Simulation summary

DFT-r2SCAN predicts that Ag3LaCa2 [Cmmm] has a La 5d PDOS per atom integrated over occupied states of 2.6, a lanthanum 5d band centre (filled states only, Fermi level at zero) of -1.70 eV, a La 4f PDOS per atom integrated over occupied states of 0.1, a lanthanum 4f band centre (filled states only, Fermi level at zero) of -1.74 eV, an Ag 4d PDOS per atom integrated over occupied states of 9.8 and a silver 4d band centre (filled states only, Fermi level at zero) of -5.05 eV.

DFT-r2SCAN predicts that GaPdMg4 [C2/c] has a Pd 4d PDOS per atom integrated over occupied states of 9.7, a palladium 4d band centre (filled states only, Fermi level at zero) of -3.46 eV, a Ga 4s PDOS per atom integrated over occupied states of 1.7, a gallium 4s band centre (filled states only, Fermi level at zero) of -6.20 eV, a Ga 4p PDOS per atom integrated over occupied states of 3.6 and a gallium 4p band centre (filled states only, Fermi level at zero) of -2.27 eV.